Calculated properties

Ba₈Ge [Fm3̄m] by DFT-r2SCAN → magnetic moment 0.2 μB/atom
OsHg3 [Pm-3m] by DFT-r2SCAN → magnetic moment 0.0 μB/atom
Rh₃TlSn₂ [P6/mmm] by DFT-r2SCAN → magnetic moment 0.0 μB/atom
SrPdN [P4₂/mmc] by r2SCAN+rVV10 → magnetic moment 0.0 μB/atom
CaRuRhP2 [P4/nmm] by DFT-PBE → magnetic moment 0.0 μB/atom
SrIF [P4/nmm] by rev-vdW-DF2 → magnetic moment 0.0 μB/atom
GePN3 [Cc] by DFT-r2SCAN → magnetic moment 0.0 μB/atom
CdIn2Se4 [I-42m] by r2SCAN+rVV10 → magnetic moment 0.0 μB/atom
KZnScTe3 [Cmmm] by DFT-r2SCAN → magnetic moment 0.0 μB/atom
YAgTe₂ [P4̄2₁m] by r2SCAN+rVV10 → magnetic moment 0.0 μB/atom
Nb₂Se [C2/m] by DFT-r2SCAN → magnetic moment 0.0 μB/atom
Ca₂GaGe [Amm2] by DFT-r2SCAN → magnetic moment 0.0 μB/atom
Sr₂SiP₄ [I4̄2d] by r2SCAN+rVV10 → magnetic moment 0.0 μB/atom
Ga2Te5 [I4/m] by r2SCAN+rVV10 → magnetic moment 0.0 μB/atom
Pt4Sn3As2Se3 [R3] by DFT-r2SCAN → magnetic moment 0.0 μB/atom
ZrSn₂S₆ [P3̄1m] by DFT-r2SCAN → magnetic moment 0.0 μB/atom